{"formula": "auricupride (AuCu3)", "case": "(111) facet, 4.3 Å thick film", "xc": "DFT-PBEsol", "remark": "doubtful: the k-mesh, or the interpolation on it, may be too coarse", "electronic DOS in a window of about ±0.2 eV centered on the Fermi energy [states/eV per atom]": 0.308}
{"formula": "Hf2 S3 Se2 Te1 Zr1", "case": "two-dimensional (2D) nanosheet", "xc": "PET-MAD-S 1.6 (machine-learned potential)", "ΔE_mix vs. isostructural 2D Hf2ZrS5Te and 2D Hf2ZrSe5Te [meV atom⁻¹]": 1.079}
{"formula": "C1 Ge1 Sn2", "sg": "P3m1", "xc": "DFT-PBE", "enthalpy of formation [eV atom⁻¹]": 0.65}
{"formula": "Al1 N1", "case": "carbon-on-nitrogen substitution, biaxial ε∥ = +2.4% on (0001), doping level 1/24", "xc": "r²SCAN+D3(BJ)-ATM", "net spin magnetic moment per cell [Bohr magnetons]": 1, "largest atomic spin magnetic moment [Bohr magnetons]": 0.377}
{"formula": "Au2 Cs1 Sc3 Te6(110) slab", "sg": "C2/m", "case": "8.0 Å thick film", "xc": "PET-OMat-S (machine-learned potential)", "surface formation energy [J/m²]": 0.24}
{"formula": "MgZnSe2", "sg": "P-4m2", "case": "Fe substituting for Mg, 25% Fe", "xc": "DFT-HSE06", "calculated E_LUMO − E_HOMO [eV]": 2.563, "net spin magnetic moment per cell [Bohr magnetons]": 4, "largest atomic spin magnetic moment [Bohr magnetons]": 3.568}
{"formula": "Ag2Ti2SiGe", "sg": "Pmn21", "case": "(100) surface, 5.7 Å film", "xc": "DFT (LDA)", "electronic DOS in a window of about ±0.2 eV centered on the Fermi energy [states/eV per atom]": 0.797}
{"formula": "Ga1 In1 S1 Se1", "sg": "R3m", "xc": "r²SCAN+D3(BJ)", "harmonic average of the effective mass of holes over crystal directions [m_e]": 0.332}
{"formula": "Mn2CoNiAl2Si2", "sg": "P-4m2", "xc": "PET-OMat-S (machine-learned potential)", "V/N [Å³/atom]": 11.2}
{"formula": "K1 Na1 O6 Ta2", "sg": "P4/mmm", "case": "chlorine-on-oxygen substitution (4-fold site), 1 out of 24", "xc": "BLYP", "remark": "doubtful: it includes the strain energy of another functional's geometry", "substitution energy [eV]": 3.91}
{"formula": "Cd4SeS2Te", "sg": "Pm", "xc": "Stillinger-Weber (force field)", "V/N [Å³/atom]": 27.7}
{"formula": "Al2Cu", "sg": "P2/m", "case": "(001) surface, 19.6 Å film", "xc": "DFT (LDA)", "electronic DOS in a window of about ±0.2 eV centered on the Fermi energy [states/eV per atom]": 0.335}
{"formula": "B2 Nb2 O1 S7", "sg": "Cm", "xc": "DFT-PBEsol", "remark": "doubtful: the gap is so narrow that the bands may be inverted", "harmonic average of the effective mass of holes over crystal directions [m_e]": 0.412}
{"formula": "Cl1 Fe2 P1", "case": "two-dimensional (2D) nanosheet", "xc": "HSE03", "remark": "doubtful: this k-mesh is coarse for a metal", "E_vac − EF [eV]": 5.44}
{"formula": "zincblende HgSe(110) slab", "sg": "F-43m", "case": "6.6 Å thick film", "observed": "HgSe (F-43m): ionisation energy 5.8 eV (photoelectric threshold)", "xc": "RPBE", "ionisation energy [eV]": 5.21}
{"formula": "RuNi2Si6", "sg": "I4/mmm", "case": "(100) surface, 3.9 Å film", "xc": "DFT-r2SCAN", "E_vac − EF [eV]": 4.51}
{"formula": "Cu2 Ge1 Se4 Zn1", "sg": "I-4", "case": "platinum-on-copper substitution (site 1 of 2), 1 out of 8", "xc": "DFT (LDA)", "calculated E_LUMO − E_HOMO [eV]": 0.000}
{"formula": "Ca1 F6 Sr2(11-20) slab", "sg": "P-3m1", "case": "7.9 Å thick film", "xc": "DFT (LDA)", "conduction band minimum below the vacuum level [eV]": 1.13}
{"formula": "C2 Si1 W1(10-10) slab", "sg": "P63mc", "case": "13.4 Å thick film", "xc": "PET-MAD-S 1.6 (machine-learned potential)", "surface formation energy [J/m²]": 1.97}
{"formula": "In3P2As", "sg": "I-4m2", "xc": "PET-OMAD-S (machine-learned potential)", "V/N [Å³/atom]": 26.3}
{"formula": "Al2 As1 P1", "sg": "P-4m2", "xc": "DFT-r2SCAN", "highest Γ-point phonon frequency of the simulation cell [1/cm]": 417.1, "formation energy referenced to the F-43m phases of AlP and AlAs [meV atom⁻¹]": 6.725}
{"formula": "Mo1 S1 Se3 Sn1", "sg": "Cm", "case": "two-dimensional (2D) nanosheet, 2-layer-thick film", "xc": "r²SCAN+rVV10", "remark": "doubtful", "electronic DOS in a window of about ±0.2 eV centered on the Fermi energy [states/eV per atom]": 0.351}
{"formula": "Bi1 Br2 S2 Sb1", "sg": "Pmn21", "xc": "PBE+D3(BJ)", "V/N [Å³/atom]": 26.4}
{"formula": "In1 N5 Sc4(001) slab", "sg": "I4/m", "case": "4.5 Å thick film", "xc": "DFT-PBEsol", "ionisation energy [eV]": 3.94}